We ran r2SCAN+rVV10 on CoNiSi4 [R-3m] (-2.4% biaxial strain in the (0001) plane) and found that its density of states within about 0.4 eV of the Fermi level is 0.167 states/eV per atom.